## WSe6ICl6 [P-1], neutral missing Se atom (site 2 of 3), 28-atom cell
rVV10 results
DOS within ~0.4 eV of EF: 0.586 states/eV per atom

## Mg2FeRh4Ge [P4/mmm]
GAM results
DOS within ~0.4 eV of EF: 0.307 states/eV per atom
spin polarisation near the Fermi level: -18.64 %
maximum local spin moment: 3.404 μ_B